Calculated properties

In6AlAs6P (R3m), -3% biaxial strain in the (0001) plane
functional: DFT-PBEsol
ΔE vs. the undeformed cell: 19.68 meV atom⁻¹
average in-plane normal stress (+ tensile, − compressive): -4.012 GPa